DFT results

Q: What does r2SCAN shifted to the HSE06 gap give for c-BP?
A: The coefficient of direct absorption for 589 nm light is 0.00 per μm and the photovoltaic efficiency limit of a 0.5 μm film from direct optical transitions is 0.0 %.

Task: estimate the r²SCAN result for CuTa2Te4 (space group Pm).
Answer: wavelength of the dip in reflectivity 680 nm and reflectivity at the dip 31 %